1. LaNb₃O₈ (space group Amm2, No. 38): r2SCAN B0 191 GPa
2. CoNi₄Zn₂Si₈ (space group C2/m, No. 12), non-spin-polarized: r2SCAN formation energy -0.3 eV atom⁻¹